Calculated properties

We ran r²SCAN on barium gallium oxide (BaGa$_4$O$_7$) (Pmn2$_1$) and found that its V/N is 14 Å3/atom.
We ran PET-OMat-S (machine-learned potential) on barium scandium gold sulfide (Ba$_2$ScAuS$_6$) (Fm$\bar{3}$m) and found that its formation energy from the elements is -1.1 eV atom⁻¹.